When Cd2Zn4S3Se3 [Cm] is calculated with DFT (r2SCAN), the atomic volume is 23 Å³ per atom. When fcc Ir [Fm-3m] is calculated with DFT-PBEsol, the average DOS within approximately ±0.4 eV of the Fermi level is 0.947 states/eV per atom. When ordered Cd0.2Zn0.8Te0.1S0.5Se0.4 [Pm] is calculated with Stillinger-Weber (force field), the transverse elastic wave velocity in the polycrystal is 2.623 km s⁻¹ and the Θ_D (elastic) is 307.7 K. We ran DFT-PBE on a sheet of In2Ga4SeS5 and found that its ionization potential is 6.1 eV. When a nanosheet of AsBrCd2 [R3m] (1 layer) is calculated with PBE+D3(BJ), the enthalpy of formation is -0.2 eV atom⁻¹. We ran DFT-PBE on In2AlAs2Sb [Imm2] and found that its atomic volume is 29 Å³ per atom. We ran PBE+D3(BJ) on a (11-20)-oriented ordered Ga0.5Al0.5Sb surface [R3m] (6.6 Å film) and found that its ionization potential is 4.7 eV. When a (0001) film of W2Mo5 (about 13 Å thick ({111} on the underlying cubic axes)) is calculated with DFT-PBEsol, the average DOS within approximately ±0.2 eV of the Fermi level is 0.785 states/eV per atom.